Formula & Space group & Case & Functional & Remark & Result \\
\hline
ordered Hf0.5Ti0.5O2 & P21/m & F dopant on an O site (F_{O}) (site 2 of 4), 6.25% F substitution & PBEsol & - & total spin moment ms of the cell 1 μ_B; maximum local spin moment 0.481 μ_B \\
BiLi7O6 & R3 & Cl dopant on an O site (Cl_{O}) (5-fold site), 1 of 12 replaced & PBE & - & total spin moment ms of the cell 0.988 μ_B; maximum local spin moment 0.177 μ_B \\
Mo4SSe3Te4 & P3m1 & Sb substituting for Te (site 3 of 4), 1 in 12 & PBE+D3(BJ) & doubtful & total spin moment ms of the cell 0.282 μ_B; maximum local spin moment 0.038 μ_B \\
ordered Ta1.5Nb0.5O5 & Amm2 & neutral missing Ta atom (v_{Ta}) (site 1 of 3), 28-site supercell & RPBE & - & total spin moment ms of the cell 5 μ_B; maximum local spin moment 0.957 μ_B \\
Ge4SSe3 & Pm & B substituting for Ge (site 3 of 4), 1 in 16 & LDA & - & total spin moment ms of the cell 0.905 μ_B; maximum local spin moment 0.092 μ_B \\
ordered Ga0.5Al0.5N & P3m1 & neutral Ga self-interstitial (Ga_{i}), 36-site supercell & WC & - & total spin moment ms of the cell 1 μ_B; maximum local spin moment 0.136 μ_B \\
BiScSTe2 & - & Zn substituting for Sc in a sheet, 25% Zn & rVV10+U & doubtful: the moment doesn't fit the electron count, so bands are partly filled on this k-mesh & total spin moment ms of the cell 0.548 μ_B; maximum local spin moment 0.066 μ_B \\
1T-MnLi2O2 & - & N dopant on an O site (N_{O}), 25% N substitution & LAK & - & total spin moment ms of the cell 9 μ_B; maximum local spin moment 4.494 μ_B \\
SnGeO4 & P21/c & In substituting for Sn, 25% In & SCAN & doubtful & total spin moment ms of the cell 0.944 μ_B \\
AlN & Fm-3m & C substituting for N, 1 in 16 & PBE+D3(BJ) & doubtful & total spin moment ms of the cell 0.343 μ_B; maximum local spin moment 0.066 μ_B \\
BeCl2 & C2/c & O dopant on a Cl site (O_{Cl}), 1 of 20 replaced & rev-vdW-DF2 & doubtful: it relaxed to a cell whose proportions differ from the given one's by over 8% & total spin moment ms of the cell 1 μ_B; maximum local spin moment 0.546 μ_B \\
ordered KMg0.5Zn0.5F3 & Fm-3m & Tl dopant on a Mg site (Tl_{Mg}), 25% Tl substitution & r²SCAN+D3(BJ) & - & total spin moment ms of the cell 1 μ_B; maximum local spin moment 0.199 μ_B \\
MgCdSn2O6 & R3 & In substituting for Sn (site 1 of 2), 1 in 8 & PBEsol & - & total spin moment ms of the cell 0.999 μ_B; maximum local spin moment 0.082 μ_B \\
GdPtBi & F-43m & neutral O interstitial, 24-atom cell & PBE & doubtful & total spin moment ms of the cell 55.33 μ_B; maximum local spin moment 6.930 μ_B \\
Al5InAs6 & P3m1 & neutral missing Al atom (v_{Al}) (site 3 of 5), 48-site supercell & PBEsol & doubtful: the moment doesn't fit the electron count, so bands are partly filled on this k-mesh & total spin moment ms of the cell 0.779 μ_B; maximum local spin moment 0.138 μ_B \\
Li6SbBi & R-3m & Mg substituting for Li (next to 1 Bi, 10 Li and 3 Sb), under -0.5% of biaxial strain in the (0001) plane ({111} on the underlying cubic axes), 1 in 24 & vdW-DF & doubtful & total spin moment ms of the cell 0.025 μ_B; maximum local spin moment 0.002 μ_B \\
coesite (SiO2) & - & Al dopant on a Si site (Al_{Si}) (site 2 of 2), 1 of 8 replaced & PBEsol & - & total spin moment ms of the cell 1 μ_B; maximum local spin moment 0.175 μ_B \\
MgZn2O3 & P63mc & neutral Zn vacancy (site 1 of 2), 36-atom cell & PBE+D3 & - & total spin moment ms of the cell 1.995 μ_B; maximum local spin moment 0.385 μ_B \\
m-ZrO2 & - & N dopant on an O site (N_{O}) (4-fold site), 6.25% N substitution & RPBE & - & total spin moment ms of the cell 1 μ_B; maximum local spin moment 0.536 μ_B \\
ordered BaZr0.5Ti0.5O3 & P4mm & As dopant on an O site (As_{O}) (next to 1 Ti), 1 of 24 replaced & PBE & - & total spin moment ms of the cell 1 μ_B; maximum local spin moment 0.621 μ_B \\
AlGa2As3 & P3m1 & Si dopant on a Ga site (Si_{Ga}) (site 1 of 2), 1 of 8 replaced & LDA & doubtful & total spin moment ms of the cell 0.000 μ_B; maximum local spin moment 0.000 μ_B \\
BVO4 & I-4 & F substituting for O, 1 in 16 & TPSS & - & total spin moment ms of the cell 1 μ_B; maximum local spin moment 0.670 μ_B \\
CaF2 & Fm-3m & La substituting for Ca, 1 in 8 & PBE & - & total spin moment ms of the cell 0.926 μ_B; maximum local spin moment 0.240 μ_B \\
CdHfO3 & R3c & neutral Cd vacancy, 70-atom cell & PBEsol & doubtful: the moment doesn't fit the electron count, so bands are partly filled on this k-mesh & total spin moment ms of the cell 0.728 μ_B; maximum local spin moment 0.031 μ_B \\